Calculations on ordered GaSe₀.₂₅S₀.₇₅ [P3m1, #156] with PBE+D3(BJ) yield a theoretical band gap of 1.3 eV.